crystal & space group & case & theory & result \\
\hline
GeSiO$_{4}$ & C222$_{1}$ & +0.5% biaxial strain in the (010) plane & PBEsol & strain energy E$_{s}$ -0.074 meV/atom; avg. in-plane stress (+ = tension) 0.211 GPa \\
HgCs$_{2}$Se$_{2}$ & C2/m & - & optPBE-vdW & electron effective mass m* 0.38 m_e \\
Al$_{2}$Nb$_{5}$W & P-4m2 & - & r2SCAN & theoretical density 8.554 g/cm³; mean NN distance 2.603 Å; lattice constant a 5.109 Å; c 5.224 Å; average Nb-site bond length (14 nearest neighbors) 2.996 Å \\
Pt$_{5}$W & P4/mmm & - & PBEsol & V/N 15.1 A^3/atom \\
SnV & P2$_{1}$3 & on the lattice of VGe & HSE06 & theoretical VBM–CBM gap 0.00 eV \\
AlIn$_{5}$P$_{3}$Sb$_{3}$ & P3m1 & - & SevenNet-0 (machine-learned potential) & V/N 30.3 A^3/atom \\
C4H12Br4FeP & F-43m & - & DD-RSH-CAM & maximum site-projected spin moment 4.312 Bohr magnetons \\
In$_{2}$YRbBr$_{6}$ & R3 & - & optB88-vdW & theoretical lowest direct band-gap energy E$_{dir}$ 3.345 eV \\
Ti$_{3}$HfY$_{4}$O$_{14}$ & R-3m & - & PBE0 & theoretical lowest direct band-gap energy E$_{dir}$ 5.329 eV \\
ZrNb2Mn & P4/mmm & +4.5% uniaxial strain along [110], other dimensions held & AM05 & D(E) averaged from about 0.2 eV below to about 0.2 eV above E$_{F}$ 1.018 states/eV per atom; mean carrier speed at the Fermi energy 3.327 10⁵ m/s \\
CoFeSi & Pnma & +2.4% biaxial strain in the (010) plane & r2SCAN & net spin moment 0.95 μ_B/atom \\
In$_{2}$Zn$_{3}$Se$_{6}$ & R3 & +2.25% uniaxial strain along [11-20], other dimensions held & HSE12 & theoretical lowest direct band-gap energy E$_{dir}$ 2.166 eV \\